{"compound": "CmOBr", "space_group": "P4/nmm", "method": "r²SCAN+rVV10 shifted to the HSE06 gap", "ordinary refractive index at 589 nm": 2.16, "nc(589 nm)": 2.09}